hexafluorobutadiene adsorbed on bare amorphous InGaZnO4 (coverage 0.86 per nm², intact) was studied in ωB97M-V//r2SCAN+rVV10 (remark: not checked against measurements; one small patch, and a learned potential made the glass; a bond of the surface opens), where its adsorption energy E_ads (negative = exothermic) equals -3.38 eV. Within HSE06-D3//r2SCAN+rVV10, phenol adsorbed on Si0.5Ge0.5(100)-(2×1), with one H on each dimer atom (coverage 0.82 per nm², intact) (remark: not checked against measurements; one random arrangement of the alloy) is found to have an adsorption energy E_ads (negative = exothermic) of -0.47 eV.